BaNiIrP₂ (I-4m2) by r2SCAN (remark: elastically unstable) => elastic constant C11 161 GPa, elastic constant C12 38.0 GPa, elastic constant C13 64.5 GPa, elastic constant C33 124 GPa, elastic constant C44 35.4 GPa, elastic constant C66 -2.3 GPa
La6FeIn2 (I4/mmm), 57Fe Mössbauer spectrum by r2SCAN => Fe Mössbauer isomer shift with respect to α-iron -0.65 mm/s, electric quadrupole splitting at the iron nucleus -1.88 mm/s, Vzz at the Fe nucleus -11.3 ×10²¹ V/m², ηQ(Fe) 0.00
CaCuSn (P-6m2) by r2SCAN => E_form -0.47 eV/atom
LaMgSiH (P4/nmm) by r2SCAN => E_form -0.65 eV/atom